DFT results

compound; method; remark; static relative permittivity
Si0.82Al0.18O0.46N0.97 glass; r²SCAN; a learned potential made the glass; 7.701
amorphous Si64Ba36 oxynitride with 64% N; r²SCAN; a learned potential made the glass; 11.773